Calculated properties

* 4H-SiC [P6_3mc, No. 186], Mn_{Si}, 4H polytype, charge +1, spin 1, on the hexagonal site of Si, about C3v symmetry, nucleus: Si with 4 C at 1.87 to 1.90 Å, 3.11 Å from the atom with the most spin, mean of 3 alike: DD-PBE0 on HSE06 geometries (remark: may be spin-contaminated; the isotropic part lacks core polarization) Si-29 contact hyperfine constant -8.68 MHz, axial component b of the ²⁹Si hyperfine tensor (A∥ = a + 2b) -1.07 MHz
* CsCl-type RhLu, r2SCAN structure: r²SCAN + Boltzmann transport with a constant relaxation time (remark: this method missed its lab check on Hall coefficients for a constant mean free path; the mean Hall coefficient's sign depends on the scattering that is assumed) normal Hall coefficient at 295 K (low field, negative for n-type conduction) 2.24 ×10⁻¹⁰ m³/C